Crystal; System; Functional; Remark; Result
missing O atom near the interface of a HfO2 film on GaAs(110); 0.8 Å into the amorphous HfO2 from interface 1, the upper (110) face of GaAs against HfO2, at a site bonded to 1 Ga + 2 Hf; HISS; "one site in one model; not converged with the cell's size; the same calculation in HSE06 missed its lab check"; "effective correlation energy U (charge 0) 1.55 eV; effective correlation energy U (charge -1) -0.20 eV"
Si_C near the SiO2/4H-SiC heterointerface, model 3 with both polar faces; SiO2 on C-face 4H-SiC(000-1), interface 2, 3.0 Å deep in the 4H-SiC, site with 4 Si neighbours; DFT-HSE06; "one site in one model; this method missed its lab check"; "effective correlation energy U (charge +1) 0.62 eV; effective correlation energy U (charge 0) 2.88 eV"
N_O near the a-Al2O3/a-InGaZn4O7 interface; within a-InGaZn4O7, 2.2 Å beyond interface 1, first shell of 4 Zn; TASK; "one site in one model; the same calculation in HSE06 missed its lab check"; effective correlation energy U (charge 0) 0.98 eV
O_i near the Al2O3/GaN(0001) interface; 5.9 Å into the GaN from interface 1, the Ga face, (0001), of GaN against Al2O3, bonded to 4 Ga at charge +2, bonded to 3 Ga + 1 N at charge 0; HISS; "one site in one model; includes a wider rearrangement of the stack; the defect moves or rebonds away from this site; the same calculation in HSE06 missed its lab check"; effective correlation energy U (charge +1) 0.04 eV
O_i near the o-HfO2(100)/a-SiO2 interface; 5.6 Å into the orthorhombic HfO2 from interface 2, bonded to 3 Hf + 1 O at charge 0, bonded to 3 Hf at charge -2; DFT-HSE06; "one site in one model; this method missed its lab check"; effective correlation energy U (charge -1) -1.08 eV
V_Ge near the interface of HfO2 over SiO2 on Si0.75Ge0.25(001) biaxially strained to Si; distance 1.7 Å into Si0.75Ge0.25 from interface 4, (001) lower face of Si0.75Ge0.25 meeting SiO2, site coordinated by 4 Si; HISS; "one site in one model; the defect moves or rebonds away from this site; includes a wider rearrangement of the stack; the same calculation in HSE06 missed its lab check"; "effective correlation energy U (charge 0) 2.48 eV; effective correlation energy U (charge -1) -0.01 eV"
O vacancy defect near the interface of an amorphous SiO2 film with a β-Ga2O3(-201) substrate; 2.9 Å into β-Ga2O3 from interface 1, site bonded to 4 Ga; HISS; "one site in one model; the same calculation in HSE06 missed its lab check"; effective correlation energy U (charge 0) 1.89 eV
interstitial O near the interfaces of the Hf0.5Zr0.5O2/SiO2 stack on Si(001); lower Si(001)/SiO2 interface 4, 0.1 Å into the Si, charge 0 bonded to 2 Si, charge -2 bonded to 2 Si; DFT-HSE06; "one site in one model; the defect moves or rebonds away from this site; not converged with the cell's size; its depth differs with its charge; this method missed its lab check"; effective correlation energy U (charge -1) -0.34 eV
oxygen interstitial close to the amorphous Al2O3/amorphous SiO2 interface; distance to interface 2 = 5.5 Å, in a-Al2O3, CN(O) = 1 at q = +2, CN(Al) = 2 at q = -2; DFT-HSE06; "one site in one model; includes a wider rearrangement of the stack; the defect moves or rebonds away from this site; not converged with the cell's size; its depth differs with its charge; this method missed its lab check"; "effective correlation energy U (charge 0) 1.32 eV; effective correlation energy U (charge -1) -1.08 eV"
N-on-O substitution near the SiO2/polar GaN interfaces; 2.6 Å from the N-face GaN (000-1) interface (interface 2) into the amorphous SiO2, bonded to 2 Si; HISS; "one site in one model; includes a wider rearrangement of the stack; not converged with the cell's size; the same calculation in HSE06 missed its lab check"; "effective correlation energy U (charge +2) 0.56 eV; effective correlation energy U (charge +1) 0.36 eV"
oxygen interstitial (O_i) in a-In-Ga-Zn-O with In:Ga:Zn = 1:3:2; site whose relaxed q = 0 state is a peroxy group, bonds in Å: first O to Ga 1.92 and Zn 2.12, second O to Ga 1.89 and Zn 2.00; DFT-r2SCAN; "a learned potential made the glass; not checked against measurements, and a related check on crystals missed; a single hole may be bound too weakly; one site in one model; includes a lasting rearrangement of the glass"; effective correlation energy U -0.55 eV
O_i near the Al2O3/Al0.25Ga0.75N(0001) interface; 0.9 Å into the amorphous Al2O3 from interface 1, the Ga face, (0001), of Al0.25Ga0.75N against Al2O3, bonded to 3 Al at charge +1, bonded to 3 Al at charge -2; HISS; "one site in one model; the defect moves or rebonds away from this site; its depth differs with its charge; the same calculation in HSE06 missed its lab check"; effective correlation energy U (charge 0) 1.57 eV
interstitially incorporated C close to where the Al2O3 film meets the 4H-SiC(0001) substrate; 5.4 Å into 4H-SiC from interface 2, C face (000-1) of 4H-SiC against Al2O3, bonded to 1 C + 2 Si at charge +2 and to 4 Si at charge -2; HISS; "one site in one model; its depth differs with its charge; the same calculation in HSE06 missed its lab check"; "effective correlation energy U (charge +1) 0.75 eV; effective correlation energy U (charge 0) 1.39 eV"
an In vacancy near the interface of Al2O3 on As-terminated In0.5Ga0.5As(001); 8.4 Å into the In0.5Ga0.5As from interface 2, the lower As-terminated (001) face of In0.5Ga0.5As against Al2O3, at a site bonded to 4 As; DFT-r2SCAN; "one site in one model; a broken-symmetry spin state; the same calculation in HSE06 missed its lab check"; effective correlation energy U (charge -2) 0.25 eV